Calculations on sulfur atoms randomly occupying carbon lattice sites in WC (No. 187) (11.8 per 100 lattice sites, or 24% of the C sites) with GGA-PBEsol yield a density of 14.9 g/cm³ and a volume change from the perfect crystal with as many sites (uncertain by 0.5 points or more) of 8.5 %. Calculations on a Br atom (bonded to 2 Ir of the surface; one of 2 alike) of reacted SiBr4 (split into Br2Si (on Ir) and 2 × Br (on Ir)) on bare Ir(111) slab (coverage 0.98 per nm²) with r²SCAN ΔSCF on r²SCAN+rVV10 geometries (remark: not checked against measurements; other products may be lower) yield a core-level Br 3d5/2 binding-energy shift (relative to Br bonded to Si in gaseous SiBr4, after adding the adsorbate-free surface's work function) of -2.43 eV, an initial-state part of the Br 3d5/2 shift (relative to Br bonded to Si in gaseous SiBr4, after adding the adsorbate-free surface's work function) of 0.75 eV and a final-state (screening) part of the Br 3d5/2 shift (relative to Br bonded to Si in gaseous SiBr4, after adding the adsorbate-free surface's work function) of -3.18 eV.